Task: estimate the hybrid DFT (HSE06) result for a complex of a Ga dopant on a Si site and a vanadium dopant on a Si site in 4H-carborundum in P63mc (4H polytype, charge -1, spin 1/2, on the hexagonal site of Si and the quasi-cubic site of Si, about Cs symmetry, nucleus: C with 3 Si at 1.87 Å and 1 V at 1.97 Å, 1.97 Å from the atom with the most spin, mean of 2 alike).
Answer: ¹³C hyperfine A-tensor eigenvalue closest to zero -15.9 MHz, intermediate-magnitude principal value of the ¹³C hyperfine tensor -18.0 MHz, ¹³C hyperfine tensor eigenvalue with the largest absolute value -19.3 MHz and core spin-polarisation contribution to the ¹³C Fermi contact term 3.28 MHz

Q: What does HSE06 on r2SCAN geometries give for an In atom (bonded to 6 O; to 5 O without the defect; 2.67 Å from the defect) at interstitial H (charge +1; as a hydroxyl; nearest metals In at 2.7 Å, In at 2.7 Å, In at 2.8 Å, Ga at 3.0 Å and Ga at 3.4 Å) in amorphous In-Ga oxide (In:Ga = 1:1) (remark: such values missed their lab check, which had only other elements; a learned potential made the glass)?
A: The ¹¹⁵In NQCC (C_Q) is -289 MHz.

Q: What does PBEsol ΔSCF on r2SCAN+rVV10 geometries give for a C atom (in a molecule with no bond to the surface; bonded to 3 H and O; C-O 1.39 Å; one of 3 alike) of intact adsorbed Hf(OMe)4 on TMS-functionalized α-cristobalite SiO2(101) with 2.4 O-TMS and 2.4 OH per nm² (coverage 0.61 per nm²) (remark: its lab check passed, but had no case like this; one of several forms of this termination)?
A: The C 1s binding energy (referenced to the vacuum level of the adsorbate-free surface, calibrated to one measured line) is 291.45 eV.

Q: What does LAK ΔSCF on r2SCAN geometries give for Ga2O3 in the amorphous phase (defect-free, quenched sample 5) (remark: such values missed their lab check; a learned potential made the glass)?
A: The shift in mean XPS binding energy difference (O 1s − Ga 2p), referenced to crystalline β-phase Ga2O3 is -0.05 eV.

Q: What does r2SCAN+rVV10//rev-vdW-DF2 give for NH2NH* on Ru(10-15) bearing 2.4 pre-adsorbed N,N′-dimethylacetamidinate (Me-amd) ligands per nm² (1.69 nm² cell, Me-amd: N,N'-dimethylacetamidinate) (remark: the same calculation in rev-vdW-DF2 missed its lab check on clean surfaces)?
A: The formation energy relative to NH3(g) and H2(g) is 0.64 eV.

Task: estimate the rev-vdW-DF2 on r2SCAN+rVV10 geometries result for one HCl molecule on free-standing monolayer h-BN with a 16-atom hole (four rings, fused as in pyrene) whose 10 rim atoms each carry one H (the relaxed defect's two sides differ, and one is called the upper) (remark: r2SCAN+rVV10 missed its lab check on the few such cases measured).
Answer: physisorption adsorption energy at the upper-surface minimum, negative if favorable -0.244 eV

Task: estimate the ωB97M-V/SMD//B3LYP-D4 with no outer waters result for aqueous [Rh(CH3N5)(OH)(H2O)4]²⁺ (octahedral, singlet, ligand bound by 1 ring N, protonated at ring N; ligand, in any protonation state: 5-aminotetrazolate).
Answer: intrinsic atomic orbital (IAO) charge of the Rh atom 1.35 e, intrinsic atomic orbital charge on the 5-aminotetrazolate ligand 0.30 e, mean IAO charge of the aqua ligands 0.21 e, intrinsic atomic orbital (IAO) charge of the hydroxo ligand -0.49 e and most positive IAO partial charge among the hydrogen atoms 0.451 e

Task: estimate the DFT (r2SCAN) result for an O vacancy adjacent to the Si(001)/SiO2 interface in model 3 (1.8 Å into the amorphous SiO2 from interface 1, at a site bonded to 2 Si) (remark: one site in one model; shallow levels aren't counted).
Answer: stable charge q for EV ≤ EF ≤ EC of Si 0.00 e